Simulation summary

According to ωB97M-V/SMD//B3LYP-D4, the aqueous cleavage of the Si-Si bond of SiH(OSiH3)2-SiH3 (a cluster model of silicon's native oxide) by HF (1 M etchant, 3 more waters treated explicitly, associative channel) (remark: this method missed its lab check) has a Gibbs energy of the reactant complex relative to the separated reactants (25 °C) of 36.4 kJ/mol, a Gibbs energy of the first transition state relative to the separated reactants (Si-F forms and 2 H transfers, 25 °C) of 48.6 kJ/mol, a Gibbs energy of the first intermediate relative to the separated reactants (adduct, 25 °C) of 48.5 kJ/mol, a Gibbs energy of the second transition state relative to the separated reactants (Si-Si breaks, 25 °C) of 89.1 kJ/mol, a Gibbs energy of the second intermediate relative to the separated reactants (with the bond broken and a new group on the center, 25 °C) of 64.7 kJ/mol and a Gibbs energy of the product complex relative to the separated reactants (25 °C) of -108.1 kJ/mol.
At the RPBE//rev-vdW-DF2 level, Ta(NH$_{2}$)Br$_{5}$(ads) → Ta(NH)Br$_{5}$(ads) + H(ads) on ε-TaN(10-11) (N termination) (remark: this method puts whole depositions too far uphill) shows a reaction energy (each species adsorbed separately) of -1.02 eV.
At the r2SCAN meta-GGA level, an In atom (bonded to 6 O; 3.81 Å from the defect) at an O vacancy (charge 0; the missing O was bonded to 2 In and 2 Ga; nearest metals Ga at 1.5 Å, Ga at 1.9 Å, In at 2.4 Å, In at 2.5 Å and Zn at 3.5 Å) in amorphous indium gallium zinc oxide with an atomic ratio of In:Ga:Zn = 4:2:3 (remark: not checked against measurements; a learned potential made the glass; it may ionize in a larger cell; with the core hole its sign may differ) shows an initial-state In 1s binding-energy shift (relative to its element's mean in the defect-free film) of 0.20 eV and an initial-state In 1s binding-energy shift (relative to the same atom without the defect) of 0.18 eV.
At the PBEsol on r²SCAN+rVV10 geometries level, Ba-substituted perovskite SrTiO$_{3}$ (3 Ba on Sr sites per 4 formula units) (lowest arrangement found, (001) film clamped to the lattice of SrVO3, space group P4mm, pseudocubic axes a ≤ b) (remark: not checked against measurements; functionals give different forms of the perovskite cell; for one orientation of the dopants) shows a mean Born effective charge of Ba along a of 2.76 e, a mean Born effective charge of Ba along b of 2.76 e, a mean Born effective charge of Ba along c of 2.94 e, a mean Born effective charge of Sr along a of 2.55 e, a mean Born effective charge of Sr along b of 2.55 e and a mean Born effective charge of Sr along c of 2.74 e.
According to ωB97X-D3(BJ), gaseous Ga(C2H4)(C2H5)2 has a dipole moment of 0.23 D.
According to optB88-vdW//rev-vdW-DF2, the reaction Mo(NH2)* → Mo* + NH2* on Mo/N-terminated β-Mo2N(001) (remark: this method puts whole depositions too far uphill) has a reaction energy (each species adsorbed separately) of 0.42 eV.
According to harmonic transition-state theory on optB88-vdW//rev-vdW-DF2, conversion of surface-bound cyclo[CCCH$_{2}$CH$_{2}$CCCH$_{2}$CH] to cyclo[CCCH$_{2}$CHCCCHCH$_{2}$] by O adatoms, with OH* as co-product, on Ir(211) (remark: the same calculation in rev-vdW-DF2 missed its lab check on barriers) has a log10 of the forward rate constant in s⁻¹ (200 °C, per site at unit coverages) of -3.9, a log10 of the forward rate constant in s⁻¹ (300 °C, per site at unit coverages) of -0.9, a log10 of the forward rate constant in s⁻¹ (400 °C, per site at unit coverages) of 1.2 and a log10 of the backward rate constant in s⁻¹ (300 °C, per site at unit coverages) of 0.0.
According to r2SCAN meta-GGA, the Si$_{\mathrm{N}}$–Hf$_{\mathrm{Si}}$ center in beta-silicon nitride (charge +3, Cs symmetry, local vibrational mode: the highest of 3 found about its light atoms, mainly a stretch of N-Si) (remark: further local modes may be missing; may lie within the host's longitudinal optical band) has a share of the mode's kinetic energy (on an N 1.66 Å from the defect's Si) of 0.67 and a share of the mode's kinetic energy (on the defect's Si) of 0.12.